{"compound": "Lu2Co12P7", "space_group": "P-6", "method": "r²SCAN with spin–orbit coupling", "MCA constant [MJ/m³]": 0.051, "MAE [meV per magnetic atom]": 0.013}
{"compound": "tetragonal VFeZn", "space_group": "I4mm", "method": "r²SCAN with spin–orbit coupling", "MCA constant [MJ/m³]": 0.24, "MAE [meV per magnetic atom]": 0.029}